Simulation summary

Within r²SCAN, UCr6P4 (P-6m2) is found to have a U 6d electron count per atom (filled states) of 2.9, a U 5f electron count per atom (filled states) of 3.0, a U 5f-band center vs. EF (occupied states) of -0.68 eV, a Cr 3d electron count per atom (filled states) of 5.2, a Cr 3d-band center vs. EF (occupied states) of -2.29 eV and a P 3p electron count per atom (filled states) of 3.6.